Computed values

rhombohedral MgSc<sub>4</sub>PdCu<sub>2</sub> (11-20) surface (#166), 11.7-Å-thick slab by PBEsol → γ<sub>surf</sub> 1.28 J/m2
tetragonal Sr<sub>4</sub>Sb<sub>2</sub>O (#107) by r²SCAN → computed band-gap energy 1.34 eV
orthorhombic Ca<sub>5</sub>Si<sub>2</sub>Bi (#69), neutral missing calcium atom (VCa) (9-fold site), supercell size: 32 atoms, reference: pure elements by PET-OMat-S (machine-learned potential) → formation energy 1.51 eV
tetragonal Ta<sub>5</sub>GaSi<sub>2</sub> (#140), neutral missing tantalum atom (VTa) (4-fold site), 32 atoms/cell by SCAN+rVV10 → electronic density of states near the Fermi level (within about 0.4 eV) 0.381 states/eV per atom
cubic MgLaCuGa (#216), silver dopant on a magnesium site (AgMg), site fraction 1/8 by PBEsol → ΔE<sub>sub</sub> 0.30 eV
monoclinic Fr<sub>2</sub>GeAs<sub>2</sub> (#15), neutral lithium in an interstitial position (Li<sub>i</sub>), 30 atoms/cell by HSE06 → computed maximum gap around the Fermi energy 0.814 eV, computed gap between the highest occupied and lowest unoccupied levels 0.000 eV
orthorhombic ordered Hf<sub>0.5</sub>Ti<sub>0.5</sub>Si<sub>2</sub> (110) surface (#51), 7.6-Å-thick slab by r²SCAN → work function φ 4.25 eV
TaIr8Al27 (Cm), close pair by r²SCAN → minimum distance between the two tantalum atoms 3.943 angstrom
monoclinic CrP<sub>2</sub> (#12) by PBEsol → atomic volume 12.2 A^3/atom
tetragonal Zr<sub>2</sub>Ir<sub>3</sub>PtSi<sub>4</sub> (#115), neutral zirconium self-interstitial (Zr<sub>i</sub>), supercell size: 30 atoms, reference: pure elements by SCAN+rVV10 (remark: doubtful: it includes the strain energy of another functional's geometry) → formation energy 4.61 eV
rhombohedral CuS<sub>2</sub> (11-20) surface (#166), 12.7-Å-thick slab by HSE06 → electronic density of states near the Fermi level (within about 0.2 eV) 0.380 states/eV per atom
hexagonal Fe<sub>3</sub>As (0001) surface (#194), 8.4-Å-thick slab by HSE06 → work function φ 4.43 eV